1. Fe2IrPd2Pt2 (C2/m): DFT (r2SCAN) normalized volume derivative of the magnetic moment, (V/M)(dM/dV) 0.62, hydrostatic bulk modulus 217 GPa
2. FeVO3 (P2_1/c): r2SCAN+U normalized volume derivative of the magnetic moment, (V/M)(dM/dV) 0.15, hydrostatic bulk modulus 160 GPa